{"formula": "AgAlS2", "sg": "Pna21", "case": "(010) surface, 15.7 Å film", "xc": "LDA", "electron affinity χ [eV]": 4.33}
{"formula": "Cd2HgS3", "sg": "Cmc21", "case": "(1 0 0) surface plane, 6.2 Å thin film", "xc": "PBEsol+D3", "electron affinity χ [eV]": 4.11}
{"formula": "K2SrCd2O4", "sg": "C2/m", "case": "(0 1 0) surface plane, 3.7 Å thin film", "xc": "r2SCAN", "electron affinity χ [eV]": 1.39}
{"formula": "SrNiO3", "sg": "P63mc", "case": "(10-10) surface, 18.5 Å film", "xc": "SOGGA", "electron affinity χ [eV]": 2.88}
{"formula": "HgZn4SeTe4", "sg": "Cm", "case": "(0 1 0) surface plane, 4.3 Å thin film", "xc": "r²SCAN+rVV10", "electron affinity χ [eV]": 3.25}
{"formula": "Sc2InN3", "sg": "C2/c", "case": "(0 1 0) surface plane, 4.8 Å thin film", "xc": "HSE06", "electron affinity χ [eV]": 3.97}
{"formula": "RbAgC2", "sg": "P4/mmm", "case": "(1 1 0) surface plane, 12.6 Å thin film", "xc": "PBEsol", "electron affinity χ [eV]": 2.59}
{"formula": "AuAsTe", "sg": "C2/m", "case": "(0 0 1) surface plane, 13.1 Å thin film", "xc": "HSE06", "remark": "doubtful", "electron affinity χ [eV]": 4.48}
{"formula": "PbZnTe2", "sg": "R3m", "case": "sheet, 2 layers", "xc": "N12", "remark": "doubtful", "electron affinity χ [eV]": 4.08}
{"formula": "As2O3", "case": "germanium atom occupying an arsenic lattice site (Ge_As) (site 2 of 2) in a sheet, 1 out of 8", "xc": "HISS", "remark": "doubtful", "electron affinity χ [eV]": 4.09}
{"formula": "HgZnSe2", "sg": "Pna21", "case": "(1 0 0) surface plane, 10.7 Å thin film", "xc": "HSE06", "electron affinity χ [eV]": 4.37}
{"formula": "ScTlGeCl6", "case": "(11-20) film, about 10 Å thick (on the ordered crystal's own axes), with Br for the outermost Cl", "xc": "vdW-DF3-opt2", "electron affinity χ [eV]": 3.87}
{"formula": "ZrCuGaSe3", "sg": "Cmcm", "case": "(0 1 0) surface plane, 13.4 Å thin film", "xc": "r2SCAN", "electron affinity χ [eV]": 4.10}
{"formula": "LaBS3", "sg": "P21/m", "case": "(1 0 0) surface plane, 5.0 Å thin film", "xc": "HSE06", "electron affinity χ [eV]": 3.53}
{"formula": "beta-Ca3N2", "case": "(10-10) surface plane, 7.1 Å thin film", "xc": "SCAN", "electron affinity χ [eV]": 2.00}
{"formula": "PbTe", "sg": "P63/mmc", "case": "(11-20) surface, 13.5 Å film", "measured": "PbTe (Fm-3m): electron affinity = 4.6 eV", "xc": "PBEsol", "electron affinity χ [eV]": 3.95}
{"formula": "CsCrTe2", "sg": "R-3m", "case": "(11-20) surface plane, 8.3 Å thin film", "xc": "HSE06", "electron affinity χ [eV]": 3.26}
{"formula": "ZnSnPSb", "sg": "Cc", "case": "(0 1 0) surface plane, 4.2 Å thin film", "xc": "PBEsol", "electron affinity χ [eV]": 4.31}
{"formula": "GaAl3BAs5", "sg": "Imm2", "case": "(1 0 0) surface plane, 7.7 Å thin film", "xc": "PBEsol", "electron affinity χ [eV]": 4.59}
{"formula": "Y2AuP2O", "sg": "C2/m", "case": "(1 1 0) surface plane, 7.7 Å thin film", "xc": "SG4", "electron affinity χ [eV]": 3.10}
{"formula": "Ga2PSb", "sg": "P3m1", "case": "(11-20) surface, 10.2 Å film", "xc": "PBEsol", "electron affinity χ [eV]": 3.96}
{"formula": "MgAl2GeO6", "sg": "C2/c", "case": "(1 1 0) surface plane, 12.5 Å thin film", "xc": "LDA", "electron affinity χ [eV]": 4.83}
{"formula": "PtTeSe4", "sg": "P-1", "case": "ultrathin sheet, 3-layer-thick film", "xc": "optB88-vdW", "electron affinity χ [eV]": 4.94}
{"formula": "Sb6S3Se2Te4", "sg": "Cm", "case": "ultrathin sheet, 1L", "xc": "r²SCAN+D3(BJ)", "remark": "doubtful", "electron affinity χ [eV]": 4.34}